Simulation summary

[r²SCAN on r²SCAN+rVV10 geometries] GeS₂ (amorphous), one Cl2 molecule, at the minimum-energy site of one simulation cell, centre 3.15 Å from the closest atom of the guest-free glass, closest contact Cl···S = 3.07 Å (remark: not checked against measurements; a learned potential made the glass; for the intact gas, which may also react with the glass): E(host + dissolved gas) − E(host) − E(free gas) = -0.14 eV
[r²SCAN+rVV10] Sc₂O₃ (amorphous), one triplet O2 molecule, guest in the most stable position of one cell, its centre 2.02 Å from the nearest atom of the empty glass, nearest guest–host pair O–O at 2.40 Å (remark: not checked against measurements; a learned potential made the glass; bonds of the glass change; the search can miss sites where the gas takes an electron or reacts): E(host + dissolved gas) − E(host) − E(free gas) = 0.61 eV, zero-point energy correction to the solution energy = 0.05 eV